Computed values

1. the transition state of the gas-phase ligand exchange NiCl2 + SiH2Cl2 → NiHCl + SiHCl3, triplet path, step 2 of 2: ωB97X-D3(BJ) integrated spin density on the atoms of reactant 1 1.82
2. transition state of the gas-phase oxidative addition WCp2 + SiH2Cl2 → W(SiH2Cl)Cp2Cl, reaction in the triplet state: ωB97X-D3(BJ) integrated spin density on the atoms of reactant 1 1.75